First-principles data

Crystal & Symmetry & Case & Method & Result \\
\hline
HfZrAs4 & Pmn21 & - & revPBE & density of states N(E) averaged over approximately E$_{F}$ ± 0.4 eV 0.167 states/eV per atom \\
Mn$_{2}$SrAs$_{2}$ & P-3m1 & no spin & GGA-PBEsol & density of states N(E) averaged over approximately E$_{F}$ ± 0.4 eV 1.140 states/eV per atom; energy difference ΔE with respect to the ferromagnetically initialised state 270.2 meV per Mn atom \\